Simulation summary

* Y3MgIn3Te8 in R-3m: r2SCAN+rVV10 imaginary part of the interband dielectric function at 3 eV 15, imaginary part of the interband dielectric function at 5 eV 9.4
* C<sub>14</sub>H<sub>14</sub>N<sub>2</sub>O<sub>4</sub>Zn in P-1, No. 2: r2SCAN+rVV10 shortest H–C distance 1.08 Å, shortest C–O distance 1.26 Å, shortest N–C distance 1.34 Å, nearest-neighbour spacing d(C–C) 1.38 Å, shortest Zn–O distance 2.02 Å
* La<sub>3</sub>Fe<sub>4</sub>CmO<sub>12</sub> in Pm, No. 6: r2SCAN+U avg. Bader vol. (La) 17.4 Å^3, avg. Bader vol. (Fe) 7.3 Å^3, average Bader volume of Cm 16.6 Å^3, avg. Bader vol. (O) 12.1 Å^3
* TlY2PuO8 in Cmmm: DFT-r2SCAN formation energy per atom -2.65 eV atom⁻¹
* Ti6Co16Si7 in Fm-3m: DFT-r2SCAN maximum spin moment within an atomic sphere 1.14 μ_B, energy of the most stable non-altermagnetic spin configuration with respect to the most stable altermagnetic one -59 meV per magnetic atom
* YPdAs<sub>2</sub> in P4/nmm, No. 129: DFT-r2SCAN yttrium electric field gradient (V<sub>zz</sub>) -1.28 ×10²¹ V/m², η<sub>Q</sub>(Y) 0.00
* Sr4Al6O12Se in I-43m: DFT-HSE06 theoretical E<sub>g</sub> (direct) 4.12 eV, theoretical band-gap energy (incl. SOC) 4.03 eV
* ordered MgSnAs<sub>0.5</sub>P<sub>1.5</sub> in C2, No. 5: r2SCAN+rVV10 electron effective mass 0.17 mₑ
* La3Ga4Al2 in C2/m: DFT-r2SCAN La 5d electron count per atom (filled states) 2.0, lanthanum 5d band centre (filled states only, Fermi level at zero) -1.63 eV, La 4f electron count per atom (filled states) 0.1, lanthanum 4f band centre (filled states only, Fermi level at zero) -1.40 eV, Ga 4s electron count per atom (filled states) 1.0, gallium 4s band centre (filled states only, Fermi level at zero) -6.62 eV
* HfMn<sub>4</sub>Sn in F-43m, No. 216: DFT-r2SCAN atomic volume 15.8 A^3/atom
* Cs<sub>2</sub>InCrF<sub>6</sub> in Fm-3m, No. 225: r2SCAN+U electron effective mass 9.10 mₑ
* Ag<sub>6</sub>BiCl<sub>12</sub> in R-3, No. 148: r2SCAN+rVV10 Ag 4d electron count per atom (filled states) 9.7, silver 4d band centre (filled states only, Fermi level at zero) -2.68 eV, Bi 6s electron count per atom (filled states) 2.0, bismuth 6s band centre (filled states only, Fermi level at zero) -9.62 eV, Bi 6p electron count per atom (filled states) 1.9, Cl 3p electron count per atom (filled states) 5.5
* Cs<sub>2</sub>TaI<sub>4</sub>Br<sub>2</sub> in C2/m, No. 12: DFT-HSE06 theoretical E<sub>g</sub> (direct) 1.34 eV
* PbFe<sub>2</sub>I<sub>8</sub> in C2/m, No. 12: DFT-HSE06 theoretical E<sub>g</sub> (direct) 2.07 eV, theoretical band-gap energy (incl. SOC) 1.88 eV
* Fe<sub>4</sub>Ge in P-1, No. 2: DFT-r2SCAN C45 13.7 GPa, C46 -22.3 GPa, C56 -7.5 GPa
* C<sub>4</sub>H<sub>16</sub>Cl<sub>2</sub>N<sub>8</sub>NiS<sub>4</sub> in I4, No. 79: r2SCAN+rVV10 average partial charge on nickel by Bader partitioning 0.96 e, average partial charge on carbon by Bader partitioning 1.00 e, average partial charge on nitrogen by Bader partitioning -1.30 e, average partial charge on hydrogen by Bader partitioning 0.47 e, average partial charge on sulfur by Bader partitioning -0.17 e, average partial charge on chlorine by Bader partitioning -0.71 e